DFT results

formula, case, theory, remark, lower bound on the base-10 logarithm of the uptake rate on Ru(0001) relative to SiO₂ at 150 °C, lower bound on the base-10 logarithm of the uptake rate on Ru(0001) relative to SiO₂ at 250 °C, "upper bound for the uptake rate on Ru(0001) relative to that on SiO₂, as log10, at 150 °C", "upper bound for the uptake rate on Ru(0001) relative to that on SiO₂, as log10, at 250 °C"
"pair of bare Ru(0001) and, as its reference, amorphous SiO₂ with 4.1 OH/nm²", "initial uptake of (1,3-cyclohexadiene)(p-cymene)ruthenium after the inhibitor (dimethylamino)trimethylsilane (100 Pa; a full layer wherever it stays), precursor pressure at the surface 10 Pa", transition-state theory on optB88-vdW//r2SCAN+rVV10 (no better than guessing on published processes), "r2SCAN+rVV10 missed its lab check on sticking probabilities; first steps on ideal surfaces, not a film's selectivity; one patch of a glass that a learned potential made; the limits are for a further step that takes 1 s or no time; the slab has a lower form; this approach missed its lab check on selectivity; uptake on Ru(0001) is rough; uptake on SiO2 is rough", 14.9, 12.1, 17.5, 16.7